TaSe₄ (Cccm, #66) was studied in a learned potential, where its relative energy ΔE of the most stable other search candidate vs. this crystal (both optimised with a machine-learned potential alone) equals -33 meV atom⁻¹.